{"formula": "cubic TiN", "sg": "Fm-3m", "case": "triangular-microfaceted close-packed step (B step) between N-terminated (111) terraces, single-height unreconstructed steps separated by 8.6 Å terraces on (221), edge termination ranked second in stability by PBEsol at the centre of the chemical potential window, lowest coordination number 2 on N, surplus of 0.33 N atoms per period with respect to bulk and terraces", "xc": "PBEsol", "number of extra broken bonds per step period relative to the terraces (2.53 Å cutoff)": 2, "period along the step edge [Å]": 2.98, "step height [Å]": 2.43}